Na4Ce3PmS8 (R-3m, #166)
functional: r2SCAN meta-GGA
Ce local moment (Pm 4f moments not included): 0.99 Bohr magnetons